B3LYP-D4/C-PCM with no outer waters predicts that [WOF$_3$(OH)$_2$]²⁻ dissolved in water (octahedral, doublet) has a harmonic frequency of the highest-energy normal mode of 3770 1/cm. B3LYP-D4/C-PCM with no outer waters predicts that the aqueous [La(H$_3$SiO$_4$)(OH)(H$_2$O)$_6$]⁺ ion (square antiprismatic, singlet, ligand bound by 1 O, protonated at O ×3; ligand, in any protonation state: silicate) has a harmonic frequency of the highest-energy normal mode of 3841 1/cm. B3LYP-D4/C-PCM with no outer waters gives [RuO$_2$(C$_3$H$_3$O$_4$)(OH)(H$_2$O)] dissolved in water (trigonal bipyramidal, triplet, ligand bound by 1 carboxyl O, protonated at carboxyl O; ligand, in any protonation state: malonate) a harmonic frequency of the highest-energy normal mode of 3773 1/cm. B3LYP-D4/C-PCM with no outer waters gives VCl$_5$(H$_2$O)⁻ (aq) (octahedral, doublet) a harmonic frequency of the highest-energy normal mode of 3804 1/cm. B3LYP-D4/C-PCM with no outer waters predicts that TiO(C$_2$H$_4$NO$_2$)$_2$(OH)⁻ (aq) (distorted octahedral, singlet, ligand bound by 2 amine N and 2 carboxyl O; ligand, in any protonation state: glycinate) has a harmonic frequency of the highest-energy normal mode of 3812 1/cm. B3LYP-D4/C-PCM with no outer waters predicts that the aqueous [Hg(HSO$_4$)(H$_2$O)$_5$]⁺ ion (octahedral, singlet, ligand bound by 1 sulfuryl O, protonated at sulfuryl O; ligand, in any protonation state: sulfate) has a harmonic frequency of the highest-energy normal mode of 3816 1/cm. B3LYP-D4/C-PCM with no outer waters gives the aqueous [Bi(H$_3$SiO$_4$)(OH)(H$_2$O)$_5$]⁺ ion (distorted pentagonal bipyramidal, singlet, ligand bound by 1 O, protonated at O ×3; ligand, in any protonation state: silicate) a harmonic frequency of the highest-energy normal mode of 3840 1/cm. B3LYP-D4/C-PCM with no outer waters predicts that [Mn(C$_3$H$_2$O$_4$)$_2$(H$_2$O)$_2$]²⁻ dissolved in water (octahedral, sextet, ligand bound by 4 carboxyl O; ligand, in any protonation state: malonate) has a harmonic frequency of the highest-energy normal mode of 3837 1/cm. B3LYP-D4/C-PCM with no outer waters predicts that WO(C$_6$H$_4$O$_2$)$_2$(OH)⁻ (aq) (distorted octahedral, singlet, ligand bound by 4 phenolic O; ligand, in any protonation state: catecholate) has a harmonic frequency of the highest-energy normal mode of 3774 1/cm. B3LYP-D4/C-PCM with no outer waters predicts that the aqueous [Rh(SO$_4$)(H$_2$O)$_5$]⁺ ion (octahedral, singlet, ligand bound by 1 sulfuryl O; ligand, in any protonation state: sulfate) has a harmonic frequency of the highest-energy normal mode of 3773 1/cm. B3LYP-D4/C-PCM with no outer waters predicts that [Ti(C$_2$O$_4$)$_3$]²⁻ dissolved in water (distorted octahedral, singlet, ligand bound by 6 carboxyl O; ligand, in any protonation state: oxalate) has a harmonic frequency of the highest-energy normal mode of 1778 1/cm. B3LYP-D4/C-PCM with no outer waters gives aqueous [Hf(C4H3O5)(OH)3]²⁻ (distorted octahedral, singlet, ligand bound by 1 alcohol O and 2 carboxyl O; ligand, in any protonation state: L-malate) a harmonic frequency of the highest-energy normal mode of 3849 1/cm.